Simulation summary

With ωB97X-D3(BJ), we obtain for the gas-phase protolysis SiH(N(CH3)2)3 + CH3SH → SiH(N(CH3)2)2(SCH3) + HN(CH3)2 a S(TS) − S(separated reactants) at 298 K and 1 bar on the singlet spin surface of -189.5 J/(mol K) and a zero-point energy of the singlet transition state relative to the separated reactants of 13.2 kJ mol⁻¹. With PBEsol on HSE06 geometries, we obtain for Vac_{O}–Nb_{Zr} in monoclinic zirconium dioxide (charge -2, spin 1/2, on the O site with 4 Zr at a mean 2.21 Å, about C1 symmetry, nucleus: Zr with 7 O at 2.05 to 2.28 Å, 3.47 Å from the atom with the most spin) a spin density integrated over the atom's Voronoi cell of 0.004 electrons. Calculations on the reaction La-O-H* + AlMe3 → La-O-AlMe2* + CH4 (next cycle's ligand exchange; following O-H* + LaCp3 → O-La(C5H5)2* + CpH and then O-La(C5H5)2* + H2O → O-La(C5H5)(OH)* + CpH and then O-La(C5H5)(OH)* + H2O → O-La(OH)2* + CpH; the grafted La is bonded to two O and two OH of the surface) on OH-terminated α-cristobalite SiO2(101) with 4.9 OH nm⁻² as single silanols (1.63 nm² cell) with r2SCAN+rVV10 (remark: the starting surface has a lower form) yield a ΔZPE (adsorbed reactants → transition state) of -0.12 eV, a zero-point correction to ETS − E(separated reactants) of 0.00 eV, a vibrational zero-point contribution to the adsorption energy ΔE_ads in the pre-reaction complex of 0.12 eV and a zero-point energy correction to the reaction energy (separated reactants to separated products) of 0.07 eV. With DFT (r2SCAN), we obtain for scandium trialuminide (Pm-3m) (L12 structure, in biaxial tension in (110), equal strains in the plane, free along its normal) (remark: not checked against measurements; approximate; only a few wavevectors were tested) an ideal strength (true stress, limited by phonon instability) of 14.6 GPa and an in-plane equibiaxial strain ΔL/L0 at which the lattice first becomes unstable of 12.4 %.